compound  space group  system  functional  remark  result
atomic O adsorbed on hydroxylated α-Al2O3(0001), with 5.1 terminal OH and 5.1 bridging OH per nm²  -  0.73 adsorbates per nm²  r²SCAN+rVV10  a bond of the surface opens  adsorbate charge state from Bader charge analysis (net charge, electron gain negative) -0.98 e; VL shift upon adsorption -0.49 eV; absolute Hirshfeld spin moment of the adsorbate 0.00 μB
orthorhombic GeAsSe  Pnna  N interstitial (N_i), growth conditions chosen to minimise the dopant's formation energy, N chemical potential -1.03 eV referenced to the element  r²SCAN+rVV10 with HSE06 band edges  a lower state may be missing; not checked against measurements  E_form at the VBM (q = +3) 2.16 eV; E_form at the VBM (q = +1) 2.15 eV; E_form at the VBM (q = 0) 2.78 eV; E_form at the VBM (q = -1) 4.25 eV; E_form at the VBM (q = -3) 9.05 eV; midgap formation energy 2.78 eV
Cu (111), bare  -  reaction RuCp2 → C10H9Ru* + H* (by C-H scission; RuCp2 = bis(cyclopentadienyl)ruthenium) at a full inhibitor layer of aniline (bound by aniline → C6H6N* + ½ H2; 5.4 per nm²), less one molecule per cell,, lateral cell area 1.48 nm², under 10 Pa of gas  transition-state theory on r²SCAN+rVV10  not checked against measurements; a higher saddle may lie on the way; with estimated vibrations  Arrhenius activation energy for reaction from the adsorbed state (250 °C) 3.22 eV; log10 A (s⁻¹), reaction from the adsorbed state, 250 °C 12.7; log10(k/s⁻¹) from the adsorbed state at 250 °C -18.3; log10(k_rev/s⁻¹) at 250 °C 5.4; log10 of the reactive sticking probability at 250 °C -29.9
carbon on the oxygen site with added fluorine near the interface of a-HfO2 on a-In2O3  -  6.4 Å into the a-In2O3 from interface 1  HSE06  one site in one model; includes a wider rearrangement of the stack; an unsure charge correction; not checked against measurements  binding energy of F relative to a free F atom (positive if bound), Fermi level at the VBM of amorphous In2O3 -0.58 eV; fluorine binding energy (positive when bound, relative to the free atom) for a midgap Fermi level in amorphous In2O3 0.44 eV; fluorine binding energy (positive when bound, relative to the free atom) for EF at the bottom of the conduction band of amorphous In2O3 1.46 eV
amorphous HfO2 with 6.7 OH per 100 Å² of surface  -  reaction [C2H5S]* + HfCl4 → Cl* + [C2H5S]HfCl3 at a full inhibitor layer of ethanethiol (bound by EtSH + OH* → C2H5S* + H2O; 3.3 per nm²), less one molecule per cell,, supercell area of 1.19 nm²  rev-vdW-DF2//r²SCAN+rVV10  not checked against measurements; one patch of a glass that a learned potential made  ΔEr for non-interacting reactants going to non-interacting products 0.13 eV
aqueous [Sn(C6H4O2)(OH)2(H2O)2]  -  octahedral, singlet, ligand bound by 2 phenolic O; ligand, in any protonation state: catecholate  ωB97M-V/SMD//B3LYP-D4 with 12 explicit outer waters  -  total charge on the outer waters from IAO population analysis 0.03 e
Si(111) surface with each topmost Si atom bonded to one H atom  -  etch step (*Si)SiCl3 + H2O(g) → *SiH + SiCl3(OH)(g) (H2O breaking the last Si-Si back bond), in-plane cell area of 1.15 nm²  transition-state theory on HSE06-D3(BJ)//r²SCAN+rVV10 with a CCSD(T) cluster correction  r2SCAN+rVV10 missed its lab check on barriers  base-10 logarithm of the reaction rate in s⁻¹ per unoccupied site, starting from the gaseous reactant at 1 Torr and 25 °C -28.6; base-10 logarithm of the reaction rate in s⁻¹ per unoccupied site, starting from the gaseous reactant at 1 Torr and 250 °C -15.3; base-10 logarithm of the reaction rate in s⁻¹ per unoccupied site, starting from the gaseous reactant at 1 Torr and 600 °C -8.1; log₁₀[k(25 °C)/s⁻¹] for reaction from the adsorbed complex -22.5
gas-phase reaction HfI4 + SiCl(OSiH3)3 → HfClI3 + SiI(OSiH3)3  -  second reactant: a molecular model of a chloride; surface modeled: silica  transition-state theory with Eckart tunneling on r²SCAN-D4//ωB97X-D3(BJ)  not checked against measurements; another of the model's groups binds in the highest saddle, which may lie too low  log10(k∞/cm³ molecule⁻¹ s⁻¹) at 100 °C -29.3; log10(k∞/cm³ molecule⁻¹ s⁻¹) at 200 °C -26.8; log10(k∞/cm³ molecule⁻¹ s⁻¹) at 300 °C -25.0; log10(k∞/cm³ molecule⁻¹ s⁻¹) at 400 °C -23.8
amorphous mixed oxide of indium, gallium and zinc in the atomic proportions 2:1:1  -  O atom (bonded to 3 In and 1 Zn; 3.22 Å from the defect) at an O vacancy (charge 0; the missing O was bonded to 3 In and 1 Zn; nearest metals Zn at 1.7 Å, In at 2.1 Å, In at 2.1 Å, In at 2.6 Å and In at 3.5 Å)  LAK on r²SCAN geometries  such values missed their lab check; a learned potential made the glass  ¹⁷O C_Q 2.34 MHz
gas-phase dissociative attachment (e + CH3CF2 → CH3 + CF2⁻)  -  parent molecule: 1,1-difluoroethyl radical  r²SCAN-D4//ωB97X-D3(BJ)  not checked against measurements  minimum energy thermochemically required for the reaction at 0 K 2.28 eV
CH3CH2C(O)CHCHCHCH(ads) → CH3CH2C(O)CHCHCHC(ads) + H(ads) on the Ru(0001) surface  -  -  rev-vdW-DF2  this method missed its lab check  Ea from the adsorbed reactant 0.35 eV
low quartz (silicon dioxide)  -  Au atom occupying a Si lattice site (AuSi), charge -2, spin 1/2, about C1 symmetry, nucleus: Au with 4 O at 1.97 to 2.38 Å, part of the defect and with the most spin  PBEsol on HSE06 geometries  transition-metal guests' couplings missed their lab check; the orbital term is left out, and may be large  isotropic hyperfine parameter a for ¹⁹⁷Au 495 MHz; gold-197 anisotropic hf parameter b (A∥ = a + 2b) 15.0 MHz